First-principles data

| Compound | Case | Method | Remark | Result |
|---|---|---|---|---|
| cleavage of the Ge–Ge bond in the Ge cluster model GeHF2-GeH3 by aqueous HF2⁻ | 3 further explicit waters, etchant at 1 mol/L, associative path | ωB97M-V/SMD//B3LYP-D4 | this method missed its lab check; B3LYP-D4 and ωB97M-V disagree, so the saddle may be misplaced; ωB97M-V's barriers for Ge and SiGe are far above those from measured etch rates | largest free energy barrier at 25 °C measured from the reactants or any preceding minimum 133.7 kJ/mol; per-bond log10 TST rate (rate in s⁻¹) for 1 M etchant at T = 25 °C -10.6; common logarithm of the per-bond second-order rate constant k2 in L mol⁻¹ s⁻¹ (Eyring theory, 25 °C, infinite dilution) -10.6 |
| the aqueous cleavage of the Si-B bond of SiH2(OH)-BH3⁻ (a cluster model of boron-doped silicon) by water | 3 further explicit waters, in pure water, an alternative to the lowest path found, direct path with no adduct | ωB97M-V/C-PCM//B3LYP-D4 | this method missed its lab check | largest free energy barrier at 25 °C measured from the reactants or any preceding minimum 141.5 kJ/mol |
| Si-N bond breaking by H2O (aqueous, Si3N4 cluster model Si(NH2)3-NHSi(OH)3) | 3 further explicit waters, in pure water, associative path | r2SCAN-D4/SMD//B3LYP-D4 | this method missed its lab check; probably overstates the barrier, as another protonated group would leave first; ωB97M-V's Si-N barriers are far below those from measured etch rates | ΔG‡ at 25 °C (maximum rise in G from the reactants or any prior on- or off-path minimum) 49.2 kJ/mol; common logarithm of the transition-state theory (TST) rate per bond per second in pure water at 25 °C 4.2 |
| Si-H bond oxidation by H2O2 in water (SiGe cluster model SiH(GeH3)F-H) | 3 further explicit waters, etchant at 1 mol/L, multistep oxidation | r2SCAN-D4/SMD//B3LYP-D4 | this method missed its lab check | largest free energy barrier at 25 °C measured from the reactants or any preceding minimum 60.5 kJ/mol; per-bond log10 TST rate (rate in s⁻¹) for 1 M etchant at T = 25 °C 2.2 |
| the aqueous cleavage of the Si-O bond of Si(OSiH3)2(CH3)-OSiH3 (a cluster model of a low-k organosilicate) by water (helped by F⁻) | 3 further explicit waters, etchant at 1 mol/L, associative path | ωB97M-V/SMD//B3LYP-D4 | this method missed its lab check | largest free energy barrier at 25 °C measured from the reactants or any preceding minimum 103.4 kJ/mol; per-bond log10 TST rate (rate in s⁻¹) for 1 M etchant at T = 25 °C -5.3; common logarithm of the per-bond second-order rate constant k2 in L mol⁻¹ s⁻¹ (Eyring theory, 25 °C, infinite dilution) -5.3 |
| the aqueous cleavage of the Si-N bond of Si(NH2)F2-NH2 (a cluster model of silicon nitride) by HF2⁻ | 3 further explicit waters, etchant at 1 mol/L, associative path | DLPNO-CCSD(T)/CBS//B3LYP-D4 plus ωB97M-V/SMD solvation | this method missed its lab check; ωB97M-V's Si-N barriers are far below those from measured etch rates | largest free energy barrier at 25 °C measured from the reactants or any preceding minimum 42.6 kJ/mol; per-bond log10 TST rate (rate in s⁻¹) for 1 M etchant at T = 25 °C 5.3 |
| splitting of the Ge-H bond of the SiGe model compound Ge(SiH3)F2-H by the F⁻ anion in water | 3 further explicit waters, etchant at 1 mol/L, an alternative to the lowest path found, associative path | PBE0-D3(BJ)/SMD//B3LYP-D4 | this method missed its lab check; rough, as a constrained structure stands in for a saddle; ωB97M-V's barriers for Ge and SiGe are far above those from measured etch rates | largest free energy barrier at 25 °C measured from the reactants or any preceding minimum 134.2 kJ/mol |
| Si-C cleavage by HF2⁻(aq) in Si(CH2SiH3)(OH)2-CH2SiH3 (cluster model for SiC or SiCO) | 3 further explicit waters, etchant at 1 mol/L, an alternative to the lowest path found, dissociative path | LC-ωPBE-D3(BJ)/SMD//B3LYP-D4 | this method missed its lab check; rough, as a constrained structure stands in for a saddle | largest free energy barrier at 25 °C measured from the reactants or any preceding minimum 165.2 kJ/mol |
| water-induced In–P bond scission in aqueous In(OH)2(H2O)-PH2 (a molecular model of InP) | 2 further explicit waters, in pure water, hydrolysis | LC-ωPBE-D3(BJ)/SMD//B3LYP-D4 | this method missed its lab check; the metal has fewer neighbors than in many solids, so may react far more easily than its film; the metal may hold too few waters; ωB97M-V's barriers on metals are below measured ones | largest free energy barrier at 25 °C measured from the reactants or any preceding minimum 78.4 kJ/mol; common logarithm of the transition-state theory (TST) rate per bond per second in pure water at 25 °C -0.9 |
| aqueous oxidation of the Si-Si bond of SiH2(OH)-Si(SiH3)(GeH3)2 (a cluster model of SiGe) by peracetic acid | 3 further explicit waters, etchant at 1 mol/L, multistep oxidation | PBE0-D3(BJ)/SMD//B3LYP-D4 | this method missed its lab check | largest free energy barrier at 25 °C measured from the reactants or any preceding minimum 79.7 kJ/mol; per-bond log10 TST rate (rate in s⁻¹) for 1 M etchant at T = 25 °C -1.2 |
| aqueous cleavage of the Si-O bond of Si(OPO(OH)2)(OSiH3)2-OSiH3 (a cluster model of SiO2) by F⁻ | 3 further explicit waters, etchant at 1 mol/L, associative path | r2SCAN-D4/SMD//B3LYP-D4 | this method missed its lab check | largest free energy barrier at 25 °C measured from the reactants or any preceding minimum 19.2 kJ/mol; per-bond log10 TST rate (rate in s⁻¹) for 1 M etchant at T = 25 °C 9.4 |
| aqueous cleavage of the Si-O bond of SiF2-O in the ring SiF2O(SiH2O)3 (a cluster model of SiO2) by HF with H3O⁺ | 3 further explicit waters, etchant at 1 mol/L, its parts already together, associative path | LC-ωPBE-D3(BJ)/SMD//B3LYP-D4 | this method missed its lab check | largest free energy barrier at 25 °C measured from the reactants or any preceding minimum 57.9 kJ/mol; log10 of the Eyring rate constant per bond (s⁻¹) at 25 °C and 1 M preassociated etchant 2.6 |
| the aqueous cleavage of the Si-N bond of Si(OH)2F-NHSiH3 (a cluster model of silicon nitride) by water (helped by H3PO4) | 3 further explicit waters, etchant at 1 mol/L, associative path | ωB97M-V/SMD//B3LYP-D4 | this method missed its lab check; ωB97M-V's Si-N barriers are far below those from measured etch rates | largest free energy barrier at 25 °C measured from the reactants or any preceding minimum 44.4 kJ/mol; per-bond log10 TST rate (rate in s⁻¹) for 1 M etchant at T = 25 °C 5.0; common logarithm of the per-bond second-order rate constant k2 in L mol⁻¹ s⁻¹ (Eyring theory, 25 °C, infinite dilution) 5.0 |
| Si-N hydrolysis of Si(OSiH3)3-NHSiH3 (SiON cluster model) by H2O(l) | 3 further explicit waters, in pure water, an alternative to the lowest path found, associative path | PBE0-D3(BJ)/SMD//B3LYP-D4 | this method missed its lab check; ωB97M-V's Si-N barriers are far below those from measured etch rates | largest free energy barrier at 25 °C measured from the reactants or any preceding minimum 80.9 kJ/mol |
| aqueous-phase scission of the Si-C linkage by HF in the SiF3-CH3 cluster representing a low-κ SiCOH dielectric | 2 further explicit waters, etchant at 1 mol/L, associative path | DLPNO-CCSD(T)/CBS//B3LYP-D4 plus ωB97M-V/SMD solvation | this method missed its lab check | largest free energy barrier at 25 °C measured from the reactants or any preceding minimum 153.4 kJ/mol; per-bond log10 TST rate (rate in s⁻¹) for 1 M etchant at T = 25 °C -14.1 |
| scission of the Si–N bond in a corner SiF-NH moiety of the Si4(NH)6 cage, a molecular model of silicon nitride with H substituents at the remaining corners, by aqueous HF2⁻ | 3 further explicit waters, etchant at 1 mol/L, an alternative to the lowest path found, associative path | ωB97M-V/C-PCM//B3LYP-D4 | this method missed its lab check; ωB97M-V's Si-N barriers are far below those from measured etch rates | largest free energy barrier at 25 °C measured from the reactants or any preceding minimum 75.5 kJ/mol |
| aqueous cleavage of the Si-C bond of Si(CH2SiH3)(OH)2-CH2SiH3 (a cluster model of SiC or SiCO) by water (helped by H2PO4⁻) | 3 further explicit waters, etchant at 1 mol/L, an alternative to the lowest path found, direct path with no adduct | r2SCAN-D4/SMD//B3LYP-D4 | this method missed its lab check | largest free energy barrier at 25 °C measured from the reactants or any preceding minimum 145.0 kJ/mol |
| NH2O⁻-induced Si–Si cleavage of Si(SiH3)(OH)2-SiH3 in water (cluster model for Si) | 3 further explicit waters, etchant at 1 mol/L, associative path | LC-ωPBE-D3(BJ)/SMD//B3LYP-D4 | this method missed its lab check | largest free energy barrier at 25 °C measured from the reactants or any preceding minimum 39.2 kJ/mol; per-bond log10 TST rate (rate in s⁻¹) for 1 M etchant at T = 25 °C 5.9 |
| aqueous cleavage of the Si-Ge bond of Si(OSiH3)3-GeH3 (a cluster model of SiGe under its native oxide) by F⁻ | 3 further explicit waters, etchant at 1 mol/L, associative path | ωB97M-V/SMD//B3LYP-D4 | this method missed its lab check; rough, as its top isn't a saddle; ωB97M-V's barriers for Ge and SiGe are far above those from measured etch rates | largest free energy barrier at 25 °C measured from the reactants or any preceding minimum 42.7 kJ/mol; per-bond log10 TST rate (rate in s⁻¹) for 1 M etchant at T = 25 °C 5.3 |
| GeH(GeH3)2-H oxidation at the Ge-H bond (Ge cluster model, oxidant: H2O2, solvent: water) | 2 further explicit waters, etchant at 1 mol/L, one-step oxidation | LC-ωPBE-D3(BJ)/SMD//B3LYP-D4 | this method missed its lab check; B3LYP-D4 and ωB97M-V disagree, so the saddle may be misplaced; ωB97M-V's barriers for Ge and SiGe are far above those from measured etch rates | largest free energy barrier at 25 °C measured from the reactants or any preceding minimum 181.8 kJ/mol; per-bond log10 TST rate (rate in s⁻¹) for 1 M etchant at T = 25 °C -19.1 |
| aqueous-phase, H2PO4⁻-mediated Si–N hydrolysis of the SiN_x cluster model Si(OH)3-NHSiH3 | 3 further explicit waters, etchant at 1 mol/L, associative path | PBE0-D3(BJ)/SMD//B3LYP-D4 | this method missed its lab check; ωB97M-V's Si-N barriers are far below those from measured etch rates | largest free energy barrier at 25 °C measured from the reactants or any preceding minimum 53.1 kJ/mol; per-bond log10 TST rate (rate in s⁻¹) for 1 M etchant at T = 25 °C 3.5 |
| Si-C cleavage by HF2⁻(aq) in Si(OH)3-C(SiH3)3 (cluster model for SiC or SiCO) | 3 further explicit waters, etchant at 1 mol/L, an alternative to the lowest path found, associative path | ωB97M-V/SMD//B3LYP-D4 | this method missed its lab check | largest free energy barrier at 25 °C measured from the reactants or any preceding minimum 84.3 kJ/mol |
| the aqueous cleavage of the Y-O bond of YCl2(H2O)-OY(OH)2(H2O) (a cluster model of Y2O3) by HCl | 3 further explicit waters, etchant at 1 mol/L, its parts already together, a path on which the metal first binds the new group | PBE0-D3(BJ)/SMD//B3LYP-D4 | this method missed its lab check; the metal has fewer neighbors than in many solids, so may react far more easily than its film; the metal may hold too few waters; ωB97M-V's barriers on metals are below measured ones; forms with a further bridge, which can be much lower, were left out | largest free energy barrier at 25 °C measured from the reactants or any preceding minimum 54.3 kJ/mol; log10 of the Eyring rate constant per bond (s⁻¹) at 25 °C and 1 M preassociated etchant 3.3 |
| aqueous acid attack by H3O⁺ on cluster-modeled GaP (Ga(OH)2(H2O)-PH2) with hydrolytic Ga-P bond rupture | 1 further explicit water, etchant at 1 mol/L, hydrolysis | ωB97M-V/SMD//B3LYP-D4 | this method missed its lab check; the metal has fewer neighbors than in many solids, so may react far more easily than its film; the metal may hold too few waters; with so few waters the separated reactants lie too high, so the etchant seems too reactive; ωB97M-V's barriers on metals are below measured ones | largest free energy barrier at 25 °C measured from the reactants or any preceding minimum 66.4 kJ/mol; per-bond log10 TST rate (rate in s⁻¹) for 1 M etchant at T = 25 °C 1.2 |
| reaction of HF with Si(OH)2F–OSiH3 (model compound for SiO2) that cleaves the Si–O linkage in aqueous solution | no further explicit waters, etchant at 1 mol/L, an alternative to the lowest path found, associative path | ωB97M-V/SMD//B3LYP-D4 | this method missed its lab check; the vibrations don't confirm a saddle | largest free energy barrier at 25 °C measured from the reactants or any preceding minimum 98.6 kJ/mol |
| aqueous Ge–N bond cleavage by H2O2 (O–O bond intact) in the Ge(OH)3-NHGe(OH)3 cluster model of an oxidized germanium nitride surface | 3 further explicit waters, etchant at 1 mol/L, an alternative to the lowest path found, associative path | LC-ωPBE-D3(BJ)/SMD//B3LYP-D4 | this method missed its lab check | largest free energy barrier at 25 °C measured from the reactants or any preceding minimum 64.0 kJ/mol |
| aqueous cleavage of the Si-C bond of Si(OH)3-C≡CH (a cluster model of a low-k film, as made or after a plasma) by water | 3 further explicit waters, in pure water, associative path | r2SCAN-D4/SMD//B3LYP-D4 | this method missed its lab check | largest free energy barrier at 25 °C measured from the reactants or any preceding minimum 98.5 kJ/mol; common logarithm of the transition-state theory (TST) rate per bond per second in pure water at 25 °C -4.5 |
| the aqueous cleavage of the Al-N bond of Al(OH)2(H2O)-NHAl(OH)2(H2O) (a cluster model of AlN) by F⁻ | 3 further explicit waters, etchant at 1 mol/L, a path on which the metal first binds the new group | ωB97M-V/SMD//B3LYP-D4 | this method missed its lab check; the metal has fewer neighbors than in many solids, so may react far more easily than its film; the metal may hold too few waters; ωB97M-V's barriers on metals are below measured ones; forms with a further bridge, which can be much lower, were left out | largest free energy barrier at 25 °C measured from the reactants or any preceding minimum 51.5 kJ/mol; per-bond log10 TST rate (rate in s⁻¹) for 1 M etchant at T = 25 °C 3.8 |
| the aqueous cleavage of the Si-N bond of Si(NH2)3-N(CH3)SiH3 (a cluster model of SiCN) by F⁻ | 3 further explicit waters, etchant at 1 mol/L, associative path | ωB97M-V/C-PCM//B3LYP-D4 | this method missed its lab check; ωB97M-V's Si-N barriers are far below those from measured etch rates | largest free energy barrier at 25 °C measured from the reactants or any preceding minimum 84.7 kJ/mol; per-bond log10 TST rate (rate in s⁻¹) for 1 M etchant at T = 25 °C -2.0 |
| Zr–O bond cleavage in Zr(OH)3-OZr(OH)3 (ZrO2 cluster model) by HO2⁻ in aqueous solution with the anion's O–O bond left intact | 3 further explicit waters, etchant at 1 mol/L, a path on which the metal first binds the new group | LC-ωPBE-D3(BJ)/SMD//B3LYP-D4 | this method missed its lab check; the metal has fewer neighbors than in many solids, so may react far more easily than its film; the metal may hold too few waters; ωB97M-V's barriers on metals are below measured ones; forms with a further bridge, which can be much lower, were left out | largest free energy barrier at 25 °C measured from the reactants or any preceding minimum 52.3 kJ/mol; per-bond log10 TST rate (rate in s⁻¹) for 1 M etchant at T = 25 °C 3.6 |
| OH⁻-induced Si–Si cleavage of Si(SiH3)(OH)2-SiH3 in water (cluster model for Si) | 3 further explicit waters, etchant at 1 mol/L, associative path | ωB97M-V/C-PCM//B3LYP-D4 | this method missed its lab check | largest free energy barrier at 25 °C measured from the reactants or any preceding minimum 44.7 kJ/mol; per-bond log10 TST rate (rate in s⁻¹) for 1 M etchant at T = 25 °C 5.0 |
| Si–C bond cleavage in the SiC or SiCO cluster model Si(OH)3-CH2SiH3 by HF in aqueous solution | no further explicit waters, etchant at 1 mol/L, a second alternative to the lowest path found, dissociative path | ωB97M-V/C-PCM//B3LYP-D4 | this method missed its lab check | largest free energy barrier at 25 °C measured from the reactants or any preceding minimum 167.5 kJ/mol |